Computed values

r2SCAN+rVV10 on rescaled r2SCAN geometries run on TaC [Fm-3m], interstitial Ar, another low site, Ar takes a site of C and pushes that atom out, Ar next to 6 Ta and 6 C, host C displaced off the lattice sites, 0.40 Å from the nearest ideal C site (remark: not checked against measurements; the small cell strains the interstitial, raising its energy) finished: ΔE vs. r2SCAN ground-state site (Ar coordinated by 6 C + 6 Ta, off-site host C), excl. ZPE = 0.08 eV
RPBE on rescaled r2SCAN geometries run on cubic AlIr [Pm-3m], point defect Br_i, a further low-energy site, Br surrounded by 2 Al and 4 Ir, offset 1.57 Å from the closest undisplaced Al position (remark: not checked against measurements; the real crystal is probably full of vacancies, unlike this ideal one; the small cell strains the interstitial, raising its energy) finished: ΔE without ZPE vs. the lowest-energy r2SCAN site (Br next to 2 Al and 4 Ir) = -0.03 eV
DFT (r2SCAN) run on Mo2C [Pbcn], interstitial S, another low site, S takes a site of C and pushes that atom out, S next to 6 Mo, host C displaced off the lattice sites, 0.06 Å from the nearest ideal C site (remark: not checked against measurements; the lowest interstitial has a host atom off its site, which may take a high barrier to reach) finished: energy above the r2SCAN most stable configuration, 6-fold Mo-coordinated S with host C shifted from its lattice positions, ZPE not included = 0.07 eV